Calculations on NbMoS3Se [P3m1] with HSE06+D3(BJ) yield a density of states N(E) averaged over approximately EF ± 0.2 eV of 0.357 states/eV per atom. With r2SCAN+D3(BJ)-ATM, we obtain for MgTiAu2Si2 [P-6m2] (on the lattice of MgScAu2Si2) a density of states N(E) averaged over approximately EF ± 0.2 eV of 0.292 states/eV per atom, a spin polarisation of the electronic states near the Fermi level of 42.48 % and a largest on-site spin moment of 0.373 Bohr magnetons.